α-cristobalite SiO2(101) surface with 4.9 single silanol groups per nm², surface O atom (bonded to Si, and to In of the adsorbate; 0.5 Å below the adsorbate-free surface's top heavy atom) beside the adsorbed product of the step In-O-H* + Hf(NMe2)4 → In-O-Hf(NMe2)3* + HNMe2 (earlier: InMe3 binds at O-H and loses Me as CH4, then H2O replaces the grafted group's Me with OH, releasing CH4 (twice)), coverage 0.61 per nm² by r2SCAN+rVV10 (remark: the product may have lower forms) => d_O-Si 1.58 angstrom, substrate–adsorbate bond distance d(O–In) 2.00 angstrom